Q: What does LAK give for Ni₂BaGe₂ (I4/mmm) (r²SCAN geometry)?
A: The average Fermi velocity is 5.91 ×10⁵ m/s.

Q: What does r²SCAN give for Mo₂TaB₂ (P4/mbm) (r²SCAN geometry)?
A: The average Fermi velocity is 5.38 ×10⁵ m/s.

Task: estimate the LAK result for Au₂Y₃ (P4/mbm) (r²SCAN geometry).
Answer: average Fermi velocity 2.10 ×10⁵ m/s

Task: estimate the HSE06 result for Na2PdH2 (I4/mmm) (r2SCAN structure).
Answer: average Fermi velocity 4.84 ×10⁵ m/s

Task: estimate the LAK result for Zr5AgPb3 (P63/mcm) (r2SCAN structure).
Answer: average Fermi velocity 2.85 ×10⁵ m/s

Task: estimate the LAK result for Rh₂LiGe (Fm3̄m) (r²SCAN geometry).
Answer: average Fermi velocity 9.01 ×10⁵ m/s

Q: What does r²SCAN give for β-NbPd3 (Pmmn) (r2SCAN structure, axes c < a < b)?
A: The average Fermi velocity is 4.04 ×10⁵ m/s.

Task: estimate the PBEsol result for PbAu₅K₃ (Imma) (crystal structure from r2SCAN, cell edges a, c, b in order of increasing length).
Answer: average Fermi velocity 5.84 ×10⁵ m/s

Task: estimate the r²SCAN+SOC result for Cu₂SrSb₂ (P4/nmm) (r²SCAN geometry).
Answer: average Fermi velocity 8.29 ×10⁵ m/s

Q: What does LAK give for Ni₃La₇ (P6₃mc) (r²SCAN geometry)?
A: The average Fermi velocity is 2.12 ×10⁵ m/s.

Task: estimate the r²SCAN+SOC result for Mg2Ga5 (I4/mmm) (r2SCAN structure).
Answer: average Fermi velocity 9.54 ×10⁵ m/s

Task: estimate the LAK result for Sc2BC2 (I4/mmm) (r2SCAN structure).
Answer: average Fermi velocity 4.79 ×10⁵ m/s